Formula & System & Functional & Remark & Result \\
\hline
amorphous Te-Ge-Ag (30 at.% Ge and 19 at.% Ag, balance Te) & - & r2SCAN+rVV10 & a learned potential made the glass & constant-volume specific heat (harmonic approximation, 100 K) 0.188 kJ/(kg K); constant-volume specific heat (harmonic approximation, 150 K) 0.210 kJ/(kg K); constant-volume specific heat (harmonic approximation, 200 K) 0.219 kJ/(kg K); constant-volume specific heat (harmonic approximation, 250 K) 0.224 kJ/(kg K); constant-volume specific heat (harmonic approximation, 300 K) 0.226 kJ/(kg K); constant-volume specific heat (harmonic approximation, 400 K) 0.229 kJ/(kg K) \\
amorphous lead zirconium oxide (Zr/(Pb+Zr) = 0.5) & - & r2SCAN+rVV10 & a learned potential made the glass & minimum thermal conductivity at 300 K (Cahill-Pohl model) 0.57 W m-1 K-1; high-temperature k$_{min}$ from the Cahill model 0.59 W m-1 K-1; longitudinal sound velocity v$_l$ 3.33 km/s; v$_T$ 1.83 km/s \\
amorphous SiMgON (27.3 at.% Si, 16.7 at.% Mg, 25.2 at.% O and 30.8 at.% N) & - & r2SCAN+rVV10 & a learned potential made the glass; this method failed its lab check; its conductivities tend to be low & vibrational thermal conductivity at 100 K in the Allen–Feldman model 0.511 W m-1 K-1; vibrational thermal conductivity at 150 K in the Allen–Feldman model 0.788 W m-1 K-1; vibrational thermal conductivity at 200 K in the Allen–Feldman model 0.989 W m-1 K-1; vibrational thermal conductivity at 250 K in the Allen–Feldman model 1.13 W m-1 K-1; vibrational thermal conductivity at 400 K in the Allen–Feldman model 1.38 W m-1 K-1; vibrational thermal conductivity at 500 K in the Allen–Feldman model 1.46 W m-1 K-1 \\
amorphous S-Se-Ge (36 at.% Se and 8 at.% Ge, balance S) & - & r2SCAN+rVV10 & a learned potential made the glass; this method failed its lab check; its conductivities tend to be low & vibrational thermal conductivity at 600 K in the Allen–Feldman model 0.129 W m-1 K-1 \\
amorphous Se-Ge-As (28 at.% Ge and 15 at.% As, balance Se) & - & r2SCAN with HSE06's shift & a learned potential made the glass; this method failed a lab check: Tauc gap, between like materials & calculated E$_g$ (Tauc) 1.421 eV \\
amorphous Se-Ge-Sb-Te (25 at.% Ge, 24 at.% Sb and 18 at.% Te, balance Se) & - & r2SCAN with HSE06's shift & a learned potential made the glass & n at 1550 nm 4.247 \\
amorphous Fe-B-Si (26 at.% B and 12 at.% Si, balance Fe) & - & r²SCAN & a learned potential made the glass & mass per unit volume 6.72 g/cc \\
amorphous Ta$_2$O$_5$ & N in an interstitial position (N$_{i}$), mean over sites & HSE06 & this method failed its lab check; a learned potential made the glass & (0/+) donor level above the valence band 2.46 eV; donor ionization energy (0/+) 2.42 eV; acceptor ionization energy (-/0) 3.09 eV; (-/0) acceptor level below the conduction band 1.79 eV; (3-/2-) triple acceptor level above the valence band 2.43 eV; (3-/2-) triple acceptor level below the conduction band 2.46 eV \\